Simulation summary

Crystal	Case	Method	Remark	Stable charge state q for any EF in the a-In3GaZn2O8 gap [e]
an O vacancy near the interface of amorphous HfO2 on amorphous In3GaZn2O8	0.5 Å into the amorphous In3GaZn2O8 from interface 2	DFT (r2SCAN)	one site in one model; shallow levels aren't counted; the defect moves or rebonds away from this site; a lower structure may be missing	2
near-interface oxygen vacancy in a-Al2O3/a-In3GaZn2O8	1.3 Å into the amorphous Al2O3 from interface 1	TASK	one site in one model; shallow levels aren't counted; a nearby site is lower; a lower state of another sort isn't counted; a lower structure may be missing	2